First-principles data

Compound & Space group & System & Theory & N adsorption energy (HSE06+D4) [eV] & O adsorption energy (HSE06+D4) [eV] & Difference in adsorption energies ΔE_ads(N) − ΔE_ads(O) from D4-corrected HSE06 [eV] \\
\hline
Ni12Zn3GaN3 & R-3m & (02-21) surface plane & the study of adsorption in HSE06+D4 (starting from r2SCAN's structures) & -1.57 & -0.61 & -0.97 \\